DFT results

Calculations on ZrNbCo4 (F-43m) with BLYP (remark: doubtful) yield a magnetic moment per atom of 0.00 Bohr magnetons per atom. With HSE06 hybrid DFT, we obtain for the (101) face of MnIr2Al3 (P4/mmm) (11.2 Å thick film) a magnetic moment per atom of 0.58 Bohr magnetons per atom. Calculations on a thin film exposing the (0001) face of Ta5Mo2 (~13 Å thick ({111} of the parent cubic lattice), outermost Ta replaced by V) with r2SCAN meta-GGA yield a magnetic moment per atom of 0.43 Bohr magnetons per atom. With HSE06 hybrid DFT, we obtain for the (110) face of MnBiO4 (I41/amd) (10.2 Å thick film) a magnetic moment per atom of 0.33 Bohr magnetons per atom. Calculations on the (11-20) face of BaIrPdO6 (P312) (10.5 Å thick film) with HSE06 hybrid DFT yield a magnetic moment per atom of 0.00 Bohr magnetons per atom. Calculations on MnIr2Co (I-4m2) with DFT (PBEsol) yield a magnetic moment per atom of 0.58 Bohr magnetons per atom. Calculations on the (100) face of GdIr2Si2 (I4/mmm) (4.0 Å thick film) with PBEsol+SOC (remark: not the ground state) yield a magnetic moment per atom of 1.44 Bohr magnetons per atom. Calculations on the (100) face of RuCo2CuAl4 (I4/mmm) (3.9 Å thick film) with r2SCAN meta-GGA yield a magnetic moment per atom of 0.39 Bohr magnetons per atom. With HSE06 hybrid DFT, we obtain for the (11-20) surface of La2ZnVO6 (R-3) (8.4 Å film) a magnetic moment per atom of 0.10 Bohr magnetons per atom. Calculations on the (11-20) face of CsTbS2 (R-3m) (6.1 Å thick film) with DFT (PBEsol) yield a magnetic moment per atom of 1.50 Bohr magnetons per atom. Calculations on MnAg4Au4Cu2 (Cm) with r2SCAN meta-GGA yield a magnetic moment per atom of 0.40 Bohr magnetons per atom. With HSEsol, we obtain for the (100) face of PtNi3 (I4/mmm) (7.2 Å thick film) (remark: doubtful: the cells may be in different spin or electronic states, so their differences needn't come from the stated change) a magnetic moment per atom of 0.82 Bohr magnetons per atom. Calculations on Zr2VSe6 (R-3) with DFT (PBEsol) yield a magnetic moment per atom of 0.13 Bohr magnetons per atom. With optB88-vdW, we obtain for VO2 (Cmcm) a magnetic moment per atom of 0.33 Bohr magnetons per atom. With HSE12s, we obtain for the (010) face of WTi3O8 (Immm) (9.8 Å thick film) a magnetic moment per atom of 0.17 Bohr magnetons per atom. With HISS, we obtain for a thin film exposing the (10-10) face of TaCrAlC (roughly 8 angstroms thick, using the ordered phase's crystallographic axes, outermost aluminum atoms replaced by zirconium) a magnetic moment per atom of 0.52 Bohr magnetons per atom.